Simulation summary

DFT (PBEsol) gives BaSr₂Mn₃O₉ [P3̄m1] (remark: not the ground state) a largest single-site spin moment (m_max) of 2.631 Bohr magnetons.
DFT (PBEsol) gives La₂O₂Se [P3̄m1] (-0.5% biaxial strain in the (10-10) plane) a calculated Eg of 2.35 eV.
DFT (r2SCAN) gives SrNi₃Si₄O₁₂ [C2] a largest single-site spin moment (m_max) of 1.720 Bohr magnetons.
GFN1-xTB (tight binding) predicts that Ga2AlAs3 [P3m1] (-2.4% biaxial strain in the (10-10) plane, other dimensions held) has a total energy per atom referenced to zero strain of 12.69 meV/atom and an average in-plane stress (tensile positive) of -3.878 GPa.
PBE+rVV10L predicts that SnHf₃Ge₄ [P4̄3m] has a formation energy of 0.39 eV per atom.
DFT (PBE) predicts that AlGe₂TaO₆ [P4/mmm] (remark: doubtful) has a hole eff. mass (directional harmonic avg.) of 1.682 m0.
PET-MAD-S 1.6 (machine-learned potential) gives Zn₂Sc₃AlO₈ [R3̄m] (-1% biaxial strain in the (0001) plane) a volume of 11.1 Å3/atom.
MACE-MPA-0 (machine-learned potential) predicts that PbHg5S2Se4 [Cm] has a volume of 31.1 Å3/atom.
DFT (PBE) gives Zn₃InGaO₆ [R3m] (+3% uniaxial strain along [0001]) a volume of 12.5 Å3/atom.
DFT (r2SCAN) predicts that ordered Ge₀.₅Si₀.₅C [P3m1] has a calculated Eg of 2.00 eV.
PET-MAD-S 1.6 (machine-learned potential) gives ordered Mg₀.₂₅Cd₀.₅Zn₀.₂₅S [P3m1] a wavenumber of the lowest-lying optical phonon at the Brillouin zone centre (negative if imaginary) of 36.67 cm-1.
PW91 predicts that LaTiAl₄ [P6/mmm] (+3% uniaxial strain along [11-20]) has a calculated Eg of 0.00 eV.